Simulation summary

At the DFT (r2SCAN) level, interstitial Au in amorphous Ru46W28N26 (relaxation started from the biggest holes in the network, averaged over sites) (remark: this method missed its lab check; a learned potential made the glass; other atoms move most in some hops; the glass settled further at some sites; single hops understate the barrier to diffusion) shows an activation energy of the lowest-barrier elementary jump of 1.83 eV and a solution energy at the easiest hop's saddle against bulk Au of 2.95 eV.
At the PBEsol on r²SCAN geometries level, interstitial Ga in amorphous Ti47N33O20 (relaxation started from the biggest holes in the network, averaged over sites) (remark: the same calculation in r2SCAN missed its lab check; a learned potential made the glass; the glass settled further at some sites; some hops end in hardly any well; single hops understate the barrier to diffusion) shows an activation energy of the lowest-barrier elementary jump of 1.02 eV and a solution energy at the easiest hop's saddle against bulk Ga of 2.24 eV.
At the PBEsol on r²SCAN geometries level, interstitial Mg in amorphous Ru72B28 (relaxation started from the biggest holes in the network, averaged over sites) (remark: the same calculation in r2SCAN missed its lab check; a learned potential made the glass; other atoms move most in some hops; single hops understate the barrier to diffusion) shows an activation energy of the lowest-barrier elementary jump of 2.17 eV.
According to PBEsol on r²SCAN geometries, interstitial Pt in amorphous Zr41Si11N48 (relaxation started from the biggest holes in the network, averaged over sites) (remark: the same calculation in r2SCAN missed its lab check; a learned potential made the glass; single hops understate the barrier to diffusion) has an activation energy of the lowest-barrier elementary jump of 0.94 eV and a solution energy at the easiest hop's saddle against bulk Pt of 0.32 eV.
At the RPBE on r²SCAN geometries level, interstitial Hf in amorphous Zr41Si11N48 (relaxation started from the biggest holes in the network, averaged over sites) (remark: the same calculation in r2SCAN missed its lab check; a learned potential made the glass; single hops understate the barrier to diffusion) shows an activation energy of the lowest-barrier elementary jump of 1.50 eV.
According to DFT (r2SCAN), an extra Mg atom in amorphous ZrB2 (relaxed from the largest voids, mean over sites) (remark: this method missed its lab check; a learned potential made the glass; single hops understate the barrier to diffusion) has an activation energy of the lowest-barrier elementary jump of 2.57 eV and a solution energy at the easiest hop's saddle against bulk Mg of 3.77 eV.
According to PBEsol on r²SCAN geometries, interstitial Sn in amorphous Pd80Si20 (relaxation started from the biggest holes in the network, averaged over sites) (remark: the same calculation in r2SCAN missed its lab check; a learned potential made the glass; single hops understate the barrier to diffusion) has an activation energy of the lowest-barrier elementary jump of 1.04 eV.
According to RPBE on r²SCAN geometries, interstitial Hf in amorphous Ta4N (relaxation started from the biggest holes in the network, averaged over sites) (remark: the same calculation in r2SCAN missed its lab check; a learned potential made the glass; single hops understate the barrier to diffusion) has an activation energy of the lowest-barrier elementary jump of 2.43 eV and a solution energy at the easiest hop's saddle against bulk Hf of 2.57 eV.
According to PBEsol on r²SCAN geometries, an extra Hf atom in amorphous WSi2 (relaxed from the largest voids, mean over sites) (remark: the same calculation in r2SCAN missed its lab check; a learned potential made the glass; single hops understate the barrier to diffusion) has an activation energy of the lowest-barrier elementary jump of 1.73 eV and a solution energy at the easiest hop's saddle against bulk Hf of 0.41 eV.
According to DFT (r2SCAN), interstitial Y in amorphous Ta4N (relaxation started from the biggest holes in the network, averaged over sites) (remark: this method missed its lab check; a learned potential made the glass; single hops understate the barrier to diffusion) has an activation energy of the lowest-barrier elementary jump of 2.78 eV and a solution energy at the easiest hop's saddle against bulk Y of 4.09 eV.
At the PBEsol on r²SCAN geometries level, interstitial Hf in amorphous W64B20N16 (relaxation started from the biggest holes in the network, averaged over sites) (remark: the same calculation in r2SCAN missed its lab check; a learned potential made the glass; some hops don't start from their lowest state; single hops understate the barrier to diffusion) shows an activation energy of the lowest-barrier elementary jump of 2.95 eV and a solution energy at the easiest hop's saddle against bulk Hf of 2.32 eV.
At the DFT (r2SCAN) level, interstitial La in amorphous W2C (relaxation started from the biggest holes in the network, averaged over sites) (remark: this method missed its lab check; a learned potential made the glass; other atoms move most in some hops; some hops don't start from their lowest state; single hops understate the barrier to diffusion) shows an activation energy of the lowest-barrier elementary jump of 3.44 eV and a solution energy at the easiest hop's saddle against bulk La of 5.82 eV.